Computed values

Compound	System	Method	Remark	Result
amorphous SiO$_2$ with a surface OH concentration of 4.1 × 10¹⁴ cm⁻²	etch step (*O)SiF3 + HF(g) + NH3(g) → *OH + NH3(g) + SiF4(g) (HF breaking the last Si-O back bond, with NH3 as the proton's relay; once the site has reacted with 2 HF), at a site where one Si atom starts bonded to F at 1.57, F at 1.57, F at 1.57, O at 1.59 Å, 1.45 nm² cell	ωB97M-V//r2SCAN+rVV10 with a CCSD(T) cluster correction	r2SCAN+rVV10 missed its lab check on barriers; a higher saddle may lie on the way; a lower path may exist; one patch of a glass that a learned potential made; one site of one small amorphous model; the saddle covers only a later part of the step; the saddle may be that of another motion; the surface is metastable, as it has a lower form	E$_a$ from the initial state of the path 0.87 eV; overall barrier including desorption (largest rise from any state to a later one) 1.62 eV
AlSb(110) clean surface	reaction Si2H6(g) → SiH3* + SiH3* (dissociative adsorption; SiH3 goes to the Sb atom and SiH3 to the Al atom) at two bonded surface atoms (bare Al and bare Sb), 1.61 nm² cell	RPBE//r2SCAN+rVV10	r2SCAN+rVV10 missed its lab check on barriers	E$_a$ from the adsorbed state 1.21 eV; TS energy vs. separated reactants 1.34 eV; reverse reaction barrier 1.45 eV; energetic span of the reaction path (largest rise from any state to a later one) 1.34 eV
chlorinated α-Al$_2$O$_3$(0001) surface with 5.1 terminal Cl/nm² and 5.1 bridging OH/nm²	etch step *AlCl + HF(g) → *AlCl-F + H (on 1 O) (HF splitting its H-F bond), 1.37 nm² cell	r2SCAN+rVV10	not checked against measurements; the saddle may be that of another motion	E$_a$ (from the adsorbed state) 0.27 eV; E$_{TS}$ (relative to separated reactants) -0.26 eV; activation energy of the reverse reaction 0.21 eV
β-phase Si$_3$N$_4$ (0001) surface functionalized with fluorine at 6.0 atoms/nm² and NH at 6.0 groups/nm²	etch step (*N)2(*NH)SiF + HF(g) + H2O(g) → (*N)(*NH)SiF2 + *NH + H2O(g) (HF breaking the Si-N back bond (to *N), with H2O as the proton's relay), 1.50 nm² cell	HSE06-D3(BJ)//r2SCAN+rVV10 with a CCSD(T) cluster correction	r2SCAN+rVV10 missed its lab check on barriers	E$_a$ (from the adsorbed state) 1.48 eV; E$_{TS}$ (relative to separated reactants) 0.66 eV; transition-state energy relative to the adsorbed products 0.87 eV
non-crystalline GeS$_2$	reaction Ge-S + NH3 → Ge-NH2 + H-S of one molecule with one Ge-S bond, at one 2.42 Å bond picked for a low product, with the attacked Ge bonded to 2 S, and the leaving S to 2 Ge at an angle of 89° to the bond	r2SCAN+rVV10	barely checked against measurements; a learned potential made the glass; probably about 0.2 eV too low, to judge by coupled cluster on molecules; the highest of 2 saddles	activation barrier ΔE‡ referenced to the molecule's most stable precursor state at the bond 0.92 eV
otherwise H-covered Ge(110)	reaction Si2H5* + H* → SiH2* + SiH4(g) (elimination from an adsorbed fragment; the group's SiH3 leaves with the other site's H) at two bonded surface atoms (Ge-Si2H5 and Ge-H), 1.36 nm² cell	rev-vdW-DF2//r2SCAN+rVV10	not checked against measurements	ΔE‡ 1.96 eV
single-layer MoS$_2$	etch step O3(g) → O (on 1 S) + O2 (near the surface, with no covalent bond to it) (O3 breaking its O-O bond), 1.40 nm² cell	rev-vdW-DF2//r2SCAN+rVV10	not checked against measurements; a spin crossing wasn't calculated	E$_a$ from the adsorbed state 0.56 eV; E$_{TS}$ relative to the separated reactants 0.31 eV; effective barrier, defined as the largest rise from any state to a later state 0.56 eV
x = 1.75 composition of a-SiOₓ modeled by Si$_{40}$O$_{70}$	reaction Si-O + HBr → Si-Br + H-O of one molecule with one Si-O bond, at the bond with the lowest transition state found	r2SCAN on r2SCAN+rVV10 geometries	barely checked against measurements; the glass is a bond-switching model; probably about 0.2 eV too low, to judge by coupled cluster on molecules	activation barrier ΔE‡ referenced to the molecule's most stable precursor state at the bond 0.47 eV
Si0.5Ge0.5(100), with OH on each dimer's Si and H on its Ge, on alternate sides of the row	etch step (*GeH)(*Si)2Si(OH) + HBr(g) → (*GeH)(*Si)2SiBr + H2O(g) (HBr replacing OH), at the Si that starts bonded to O at 1.66, Si at 2.35, Si at 2.36 and Ge at 2.47 Å, whose 1.66 Å bond breaks, 1.22 nm² cell	RPBE//r2SCAN+rVV10	r2SCAN+rVV10 missed its lab check on barriers; one random arrangement of the alloy	E$_a$ (from the adsorbed state) 0.75 eV; E$_{TS}$ (relative to separated reactants) 0.67 eV; transition-state energy relative to the adsorbed products 0.83 eV
SrTiO$_3$(001) (tetragonal phase, TiO$_2$ termination, no adsorbates)	etch step CH2F2(g) → CH2F (on 1 O and 1 Ti) + F (on 1 Ti) (CH2F2 breaking its C-F bond), 1.21 nm² cell	HSE06-D3(BJ)//r2SCAN+rVV10	not checked against measurements	E$_a$ from the adsorbed state 1.49 eV; E$_{TS}$ relative to the separated reactants 0.92 eV; E$_a$,rev 3.16 eV; effective barrier, defined as the largest rise from any state to a later state 1.49 eV
AlN(10-10) with every surface Al capped by one NH$_2$ and every surface N by one H	reaction N-H* + Si2Cl6 → N-Si(SiCl3)Cl2* + HCl (first ligand exchange; SiCl3 = trichlorosilyl), 0.93 nm² cell	rev-vdW-DF2//r2SCAN+rVV10	r2SCAN+rVV10 missed its lab check on barriers; the saddle may be that of another motion	activation energy E$_a$ measured from the adsorbed state 0.39 eV; energy of the transition state with respect to the infinitely separated reactants -0.91 eV; transition-state energy relative to the adsorbed products 0.84 eV; overall energy barrier including desorption (largest rise from any state to a subsequent one) 1.46 eV
hydrogenated amorphous silicon carbonitride (SiCN:H) with 21% H (modelled as Si46N32C26H28)	reaction Si-H + HBr → Si-Br + H2 of one molecule with one Si-H bond, at the bond with the lowest transition state found	PBE0-D3(BJ) on r2SCAN+rVV10 geometries	barely checked against measurements; the glass is a bond-switching model; this glass's gap and easiest reactions may be those of defects; probably about 0.2 eV too low, to judge by coupled cluster on molecules; the molecule may have easier ways to react	activation barrier ΔE‡ referenced to the molecule's most stable precursor state at the bond 0.72 eV
GaAs(110) clean surface	reaction Bi(CH3)3(g) → Bi(CH3)2* + CH3* (dissociative adsorption; Bi(CH3)2 goes to the As atom and CH3 to the Ga atom) at two bonded surface atoms (bare Ga and bare As), 1.35 nm² cell	RPBE//r2SCAN+rVV10	r2SCAN+rVV10 missed its lab check on barriers	E$_a$ from the adsorbed state 1.19 eV; TS energy vs. separated reactants 1.24 eV; reverse reaction barrier 1.62 eV; energetic span of the reaction path (largest rise from any state to a later one) 1.24 eV
Si(100)-(2×1), with one F on each dimer atom	etch step F(g) → F (on its neighbour Si), with the surface's Si-Si parted (the first reaction of F• near the C-Si back bond of (*Si)2CF2; once the site has reacted with 1 F2; C in place of the reacting Si atom), 1.18 nm² cell	rev-vdW-DF2//r2SCAN+rVV10	r2SCAN+rVV10 missed its lab check on barriers; a barrierless path may exist; a lower path may exist; another bond may react more easily; its electronic state is in doubt; semilocal DFT tends to lower or remove radicals' barriers; the etchant has already bound at the start; the path was followed in a higher electronic state; the saddle may be that of another motion	E$_a$ from the initial state of the path 0.34 eV; E$_{TS}$ relative to the separated reactants -3.13 eV
otherwise uncovered (110) surface of In$_{0.5}$Ga$_{0.5}$As	reaction H* + H* → H2(g) (recombinative desorption) at two bonded surface atoms (Ga-H and As-H), 1.46 nm² cell	r2SCAN+rVV10	this method missed its lab check on barriers; a higher saddle may lie on the way; one random arrangement of the alloy	ΔE‡ 1.31 eV; barrier for the back reaction of the adsorbed products 1.31 eV
clean rutile SnO$_2$(110) surface	ligand transfer O* + CF4 → O-CF3* + F*, which hands F to a top Sn atom (originally bonded to 5 O), 1.29 nm² cell	r2SCAN+rVV10	not checked against measurements; sensitive to the slab's thickness	E$_a$ from the adsorbed state 1.83 eV; E$_{TS}$ relative to the separated reactants 1.36 eV; E$_a$,rev 3.42 eV; effective barrier, defined as the largest rise from any state to a later state 1.83 eV